{"compound": "a shorted capacitor of polar (Pca21) Hf0.5Zr0.5O2 (001) between Nb(110) electrodes", "system": "8 cation planes thick, ordered alloy, bcc Nb strained to fit the film, abrupt single-domain model, polarization counted from cubic fluorite, polarized from bottom to top, with one O moved from the film's outermost layer into the electrode at the top interface, one per 79 Å², neutral cell", "method": "PBEsol on r2SCAN+rVV10 geometries", "remark": "the same calculation in r2SCAN+rVV10 missed its lab check", "energy to remove that O from the film and insert it into the electrode [eV]": 0.66}
{"compound": "short-circuited Pd(110)/Pca2_1-Hf0.5Zr0.5O2(001)/Pd(110) heterostructure", "system": "8 cation planes thick, ordered alloy, fcc Pd strained to fit the film, abrupt single-domain model, polarization counted from cubic fluorite, polarized from bottom to top, with one O moved from the film's outermost layer into the electrode at the top interface, one per 79 Å², neutral cell", "method": "PBEsol with a finer k-mesh on r2SCAN+rVV10 geometries", "remark": "the same calculation in r2SCAN+rVV10 missed its lab check; an electrode reconstructed; the defect may be spread over several sites", "energy to remove that O from the film and insert it into the electrode [eV]": 3.41}
{"compound": "MFM capacitor at 0 V (ferroelectric: Pca21 ZrO2 (001), both electrodes: Si-terminated WSi2 (001))", "system": "8 cation planes thick, tetragonal WSi2 strained to fit the film, abrupt single-domain model, polarization counted from cubic fluorite, polarized from bottom to top, with one O moved from the film's outermost layer into the electrode at the bottom interface, one per 53 Å², neutral cell", "method": "PBEsol on r2SCAN+rVV10 geometries", "remark": "the same calculation in r2SCAN+rVV10 missed its lab check", "energy to remove that O from the film and insert it into the electrode [eV]": 3.40}
{"compound": "a shorted capacitor of polar (Pca21) ZrO2 (001) between IrAl(110) electrodes", "system": "8 cation planes thick, CsCl-type IrAl strained to fit the film, abrupt single-domain model, polarization counted from cubic fluorite, polarized from bottom to top, with one O moved from the film's outermost layer into the electrode at the top interface, one per 80 Å², neutral cell", "method": "PBEsol with a finer k-mesh on r2SCAN+rVV10 geometries", "remark": "the same calculation in r2SCAN+rVV10 missed its lab check", "energy to remove that O from the film and insert it into the electrode [eV]": 3.13}